crystal, symmetry, system, functional, result
orthorhombic HfZr2NbN4, "Pmm2, no. 25", -, DFT-PBEsol, density of states within about 0.2 eV of the Fermi level 0.354 states/eV per atom; shear modulus (Hill average) 162.4 GPa; Young's modulus (Hill average) 409.3 GPa; Poisson's ratio (Hill average) 0.260; longitudinal speed of sound in a polycrystal 7.323 km/s; transverse speed of sound in a polycrystal 4.170 km/s
tetragonal LiCu2BiS4, "I-42m, no. 121", -0.75% (001) biaxial strain, DFT-PBEsol, "density of states within about 0.2 eV of the Fermi level 0.464 states/eV per atom; energy relative to the unstrained cell 0.396 meV/atom; mean in-plane stress, positive in tension -0.372 GPa"
MnRuNiAl, F-43m, +2.25% uniaxial strain along [001], WC, density of states within about 0.2 eV of the Fermi level 0.680 states/eV per atom; mean Fermi velocity 1.538 10⁵ m/s; spin polarisation near the Fermi level 68.64 %; largest spin moment on one atom 3.040 μB
tetragonal Ca2ZnAuN, "P4/mmm, no. 123", -, BLYP, density of states within about 0.2 eV of the Fermi level 0.594 states/eV per atom
tetragonal Mg2LaZn2, "I4/mmm, no. 139", -3% biaxial (110) strain at constant perpendicular cell length, TM, "density of states within about 0.2 eV of the Fermi level 0.848 states/eV per atom; energy relative to the unstrained cell 19.12 meV/atom; mean in-plane stress, positive in tension -4.598 GPa"
tetragonal CoNiSi2, "P4mm, no. 99", -, AM05, density of states within about 0.2 eV of the Fermi level 0.537 states/eV per atom; mean Fermi velocity 2.983 10⁵ m/s
trigonal Pt3TeSSe4, "P3m1, no. 156", -, DFT (LDA), density of states within about 0.2 eV of the Fermi level 0.267 states/eV per atom
hexagonal Ti3ZnAl3Si2, "P-62m, no. 189", -, DFT (LDA), density of states within about 0.2 eV of the Fermi level 0.614 states/eV per atom
orthorhombic Ta2HfW5, "Pmm2, no. 25", -, MS-B86bl, density of states within about 0.2 eV of the Fermi level 0.875 states/eV per atom
trigonal PtSi4C4Sn, "P3m1, no. 156", +1.5% biaxial (11-20) strain at constant perpendicular cell length, DFT-HSE06, "density of states within about 0.2 eV of the Fermi level 0.131 states/eV per atom; energy relative to the unstrained cell 8.283 meV/atom; mean in-plane stress, positive in tension 6.572 GPa"
rhombohedral NiRhF6, "R-3, no. 148", -1.2% (0001) biaxial strain, DFT (LDA), density of states within about 0.2 eV of the Fermi level 0.881 states/eV per atom; spin polarisation near the Fermi level -32.64 %; largest spin moment on one atom 1.625 μB
rhombohedral Zr2Ir3Ga2, "R-3m, no. 166", -, DFT-r2SCAN, density of states within about 0.2 eV of the Fermi level 0.260 states/eV per atom
rhombohedral Ga4N2PAs, "R3m, no. 160", -, DFT-PBEsol, density of states within about 0.2 eV of the Fermi level 0.100 states/eV per atom
AuPd, I41/amd, -, LDA (VWN), density of states within about 0.2 eV of the Fermi level 0.849 states/eV per atom
orthorhombic NbNi2, "Cmcm, no. 63", -0.8% (001) biaxial strain, DFT-PBEsol, "density of states within about 0.2 eV of the Fermi level 0.636 states/eV per atom; energy relative to the unstrained cell 1.814 meV/atom; mean in-plane stress, positive in tension -3.212 GPa"
AlGa3N2As2, P3m1, at 4 GPa, DFT-PBEsol, density of states within about 0.2 eV of the Fermi level 0.102 states/eV per atom